Ru₅Co₄Nb (P4/mmm)
functional: DFT (r2SCAN)
D(E) averaged from about 0.2 eV below to about 0.2 eV above EF: 1.165 states/eV per atom
spin polarization near EF: -4.67 %
largest on-site spin moment: 1.488 Bohr magnetons

InSbP₂O₈ (C2/m)
functional: SevenNet-0 (machine-learned potential)
G_VRH: 17.44 GPa
isotropic Young's modulus in the Voigt–Reuss–Hill (VRH) scheme: 44.72 GPa
νH: 0.282
isotropic aggregate VP: 3.828 km/s
polycrystalline shear wave velocity: 2.110 km/s
Debye temperature from elastic constants: 283.5 K

WVTa₂N₄ (P3m1)
functional: DFT-LDA
theoretical Eg: 0.00 eV

Ga₂Al₄FeSc₂ (I4/mmm), same cell size and shape as Sc₂FeAl₄Si₂
functional: SevenNet-l3i5 (machine-learned potential)
elastic modulus C44: 13.71 GPa
νH: 0.387
isotropic aggregate VP: 5.920 km/s
polycrystalline shear wave velocity: 2.543 km/s
Debye temperature from elastic constants: 334.6 K

Rh₂CdSe₄ (C2/m)
functional: hybrid DFT (HSE06)
theoretical minimum direct energy gap: 0.716 eV

Ba₂AsH (P4/nmm)
functional: vdW-DF3-opt2
conduction-band effective mass: 0.24 m₀

CSi₅ (P3m1)
functional: DFT (PBEsol)
cell volume per atom: 16.5 Å³ per atom

GaPtTi (P6₃/mmc)
functional: rSCAN
D(E) averaged from about 0.2 eV below to about 0.2 eV above EF: 0.566 states/eV per atom

MgRb₂IBr₃ (Immm), P = 4.5 GPa
functional: GW (G0W0 from HSE06)
theoretical minimum direct energy gap: 6.822 eV

NiPtRu₄ (Cm), ordered Cm structure with 50% unlike-atom pairs
functional: DFT (PBEsol)
cell volume per atom: 13.2 Å³ per atom

Ni₃Co₅Fe₂ (C2/m)
functional: DFT (PBEsol)
magnetic moment: 1.51 μB/atom

MoLiRbO₄ (P31c), biaxially strained by +1% in the (0001) plane
functional: hybrid DFT (HSE06)
theoretical minimum direct energy gap: 6.259 eV
E_strained − E_unstrained: 0.281 meV/atom
mean in-plane stress σ∥ (positive = tensile): 0.433 GPa

Hg₂Ge₂PAs₃ (Pc)
functional: SevenNet-l3i5 (machine-learned potential)
ΔEf: 0.04 eV/atom

cubic SnSrO₃, biaxially strained by +1.5% in the (111) plane
functional: AM05
harmonic average of the effective mass of holes over crystal directions: 1.002 m₀
E_strained − E_unstrained: 5.043 meV/atom
mean in-plane stress σ∥ (positive = tensile): 4.178 GPa

Ga₆Co₆Mn (Immm)
functional: PBEsol+DMFT
theoretical Eg: 0.00 eV

Ga₃Ni (P4₂/mnm)
functional: SOGGA
D(E) averaged from about 0.4 eV below to about 0.4 eV above EF: 0.418 states/eV per atom

AuAg₂ (P3̄m1)
functional: PET-OMat-S (machine-learned potential)
ΔEf: -0.04 eV/atom

AlGa₄CuTe₈ (P4̄2m)
functional: hybrid DFT (HSE06)
ΔEf: -0.44 eV/atom

Pb2GeSiP4 (I-4)
functional: hybrid DFT (HSE06)
theoretical minimum direct energy gap: 0.756 eV

C₁₀H₆F₂AuI₄N₂ (P1̄)
functional: HSE06+D3(BJ)
theoretical Eg: 0.00 eV

Al₂Cu₃AgNi₂ (R3m)
functional: DFT (r2SCAN)
ΔEf: -0.19 eV/atom

Cu₃Ni₂ (Immm)
functional: DFT (PBEsol)
remark: doubtful
spin polarization near EF: -12.23 %

eriochalcite (H₄CuO₂Cl₂)
functional: r2SCAN+D3(BJ)
magnetic moment: 0.11 μB/atom

CoFeTaTi (F4̄3m), biaxially strained by -3% in the (001) plane
functional: EAM (force field)
E_strained − E_unstrained: 3.393 meV/atom
mean in-plane stress σ∥ (positive = tensile): -0.961 GPa

SnLi₂I₄ (P1), ordered P1 structure with 38% unlike-atom pairs
functional: HSE12
theoretical Eg: 2.40 eV

Ru3Ir2Co5 (P3m1)
functional: v2-sregTM
magnetic moment: 0.86 μB/atom

Co₄SiGe (Pmc2₁), same cell size and shape as Ru₄SiGe
functional: DFT (r2SCAN)
magnetic moment: 0.90 μB/atom

Li₄Cl₂IBr (I4̄)
functional: hybrid DFT (HSE06)
ρ: 2.598 g cm⁻³
average nearest-neighbor distance: 2.454 angstrom
unit-cell parameter a: 5.822 angstrom
lattice parameter c: 11.52 angstrom
mean bond length between the Li site and its 4 nearest neighbours: 2.520 angstrom

RhIrMnV (Pmmm)
functional: DFT (PBEsol)
remark: doubtful
D(E) averaged from about 0.2 eV below to about 0.2 eV above EF: 0.833 states/eV per atom
mean Fermi speed: 4.171 10⁵ m/s
spin polarization near EF: -32.41 %
largest on-site spin moment: 2.169 Bohr magnetons
MAE per atom (> 0 for easy axis): -0.229 meV/atom
Ku: -2.845 MJ/m³

Pt3AgSi6 (R-3m)
functional: MACE-MPA-0 (machine-learned potential)
remark: without LO-TO splitting
highest Γ-point phonon frequency: 296 cm-1

rocksalt GaP (Fm3̄m)
functional: DFT (r2SCAN)
unit-cell parameter a: 5.119 angstrom
ρ: 4.987 g cm⁻³
average nearest-neighbor distance: 2.559 angstrom
experimental value: GaP (zincblende, F-43m): density = 4.13 g/cm³ (300 K)

Al7P4As3 (R3m)
functional: GFN1-xTB (tight binding)
bulk modulus K: 69 GPa